Simulation summary

## gaseous IrCp(N2), name: (cyclopentadienyl)(dinitrogen)iridium
ωB97M-V//ωB97X-D3(BJ) results
spin multiplicity of the lowest electronic state: 3